Calculated properties

crystal & case & theory & remark & E_rel (reference: AbBcBbA BaAcAaB stacking) [meV per unit cell] & interlayer distance between facing atomic planes [angstrom] & electrostatic potential difference (vacuum above minus vacuum below) [mV] \\
\hline
bilayer of MoSiGeN4 (N-Si-N-Mo-N-Ge-N from the bottom) in AbBcBbA AcCbCcA stacking & stacking notation starts at the bottom, capitals mark anions & r²SCAN+rVV10 & not checked against measurements & 90.83 & 3.461 & -1045.5 \\